Simulation summary

Q: What does LDA give for RbKNaAs in P6_3mc?
A: The frequency of the lowest Γ-point optical mode (negative values denote imaginary frequencies) is 45.73 cm^-1.

Q: What does r²SCAN give for a two-dimensional (2D) nanosheet of C3NH5Cl?
A: The frequency of the lowest Γ-point optical mode (negative values denote imaginary frequencies) is 15.66 cm^-1.

Q: What does PET-OMat-S (machine-learned potential) give for MoNiCu5 in Cm?
A: The frequency of the lowest Γ-point optical mode (negative values denote imaginary frequencies) is 93.10 cm^-1.

Task: estimate the r²SCAN result for KCoO2 in P6_3/mmc.
Answer: frequency of the lowest Γ-point optical mode (negative values denote imaginary frequencies) 83.12 cm^-1

Q: What does r²SCAN give for NaBaCdP in P4/nmm?
A: The frequency of the lowest Γ-point optical mode (negative values denote imaginary frequencies) is 24.73 cm^-1.

Task: estimate the GGA-PBEsol result for HfIrNi in Cmcm.
Answer: frequency of the lowest Γ-point optical mode (negative values denote imaginary frequencies) 81.48 cm^-1

Q: What does vdW-DF2 give for TaHfW2 in Fm-3m?
A: The frequency of the lowest Γ-point optical mode (negative values denote imaginary frequencies) is 129.9 cm^-1.

Task: estimate the SevenNet-0 (machine-learned potential) result for Ti3Pt2Ni in P2_1/m.
Answer: frequency of the lowest Γ-point optical mode (negative values denote imaginary frequencies) 50.98 cm^-1

Task: estimate the HSE result for Pd2AgSn in P4/mmm.
Answer: frequency of the lowest Γ-point optical mode (negative values denote imaginary frequencies) 68.27 cm^-1

Task: estimate the PET-OMat-S (machine-learned potential) result for CrPt5 in Cmmm.
Answer: frequency of the lowest Γ-point optical mode (negative values denote imaginary frequencies) 89.19 cm^-1

Q: What does LDA give for ZrSn3Se8 in P-3m1?
A: The frequency of the lowest Γ-point optical mode (negative values denote imaginary frequencies) is 27.31 cm^-1.

Q: What does MACE-MPA-0 (machine-learned potential) give for HfTi4C4P in I4/mmm?
A: The frequency of the lowest Γ-point optical mode (negative values denote imaginary frequencies) is 49.66 cm^-1.